First-principles data

Calculations on P2₁/m HfS₃(001) with an Im-3m Cr(110) overlayer with r2SCAN+rVV10 (remark: this method failed a lab check: work of separation) yield a work of separation (WoS) of 2.18 J m-2.
Calculations on Pm-3m ZrIr₃(100) with a Fm-3m NbN(100) overlayer with r2SCAN+rVV10 yield a work of separation (WoS) of 3.88 J m-2, a closest atomic contact across the interface of 2.18 angstrom and a work function of NbN minus that of ZrIr₃ of -1.97 eV.
Calculations on Fm-3m Rb₂S(111) with a C2/c Ta₂O₅(100) overlayer with r2SCAN+rVV10 yield a work of separation (WoS) of 0.311 J m-2, a closest atomic contact across the interface of 2.96 angstrom and an interfacial dipole shift of 1.50 eV.
With r2SCAN+rVV10, we obtain for Im-3m Ta(100) on Fm-3m HfN(100) a work of separation (WoS) of 5.00 J m-2, a closest atomic contact across the interface of 2.21 angstrom and a work function of Ta minus that of HfN of 2.08 eV.
With r2SCAN+rVV10, we obtain for Fm-3m MgO(100) on P63/mmc WSe2(0001) a work of separation (WoS) of 0.425 J m-2, a closest atomic contact across the interface of 3.11 angstrom and an interfacial dipole shift of -0.153 eV.
Calculations on Pm-3m CsAu(110) on C2/m SrBi2O4(100) with r2SCAN+rVV10 yield a work of separation (WoS) of 0.416 J m-2, a closest atomic contact across the interface of 3.20 angstrom and an interfacial dipole shift of -0.0304 eV.
Calculations on I41/amd ZrSiO4(100) on I4/mmm Ba2PbO4(110) with r2SCAN+rVV10 yield a work of separation (WoS) of 1.66 J m-2, a closest atomic contact across the interface of 1.94 angstrom and an interfacial dipole shift of 0.642 eV.
Calculations on P6₃/mmc MoTe₂(0001) with a P6₃/mmc TaS₂(0001) overlayer with r2SCAN+rVV10 (remark: this method failed a lab check: work of separation) yield a work of separation (WoS) of 0.348 J m-2.
Calculations on Fdd2 Au2O3(010) on Cmcm Ta3N5(001) with r2SCAN+rVV10 yield a work of separation (WoS) of 3.29 J m-2, a closest atomic contact across the interface of 2.06 angstrom and an interfacial dipole shift of 1.13 eV.
Calculations on P6₃mc ZnO(10-10) with a P2₁/c BaO₂H₂(001) overlayer with r2SCAN+rVV10 yield a work of separation (WoS) of 1.28 J m-2, a closest atomic contact across the interface of 1.84 angstrom and an interfacial dipole shift of -2.47 eV.
With r2SCAN+rVV10, we obtain for F-43m YNiBi(110) with a Cm B₄C(010) overlayer a work of separation (WoS) of 2.77 J m-2, a closest atomic contact across the interface of 2.00 angstrom and an interfacial dipole shift of 0.855 eV.
With r2SCAN+rVV10, we obtain for I-42d CuInS₂(101) with a P6₃/m Ba₄Ta₂O₉(0001) overlayer a work of separation (WoS) of 0.576 J m-2, a closest atomic contact across the interface of 1.89 angstrom and an interfacial dipole shift of -2.29 eV.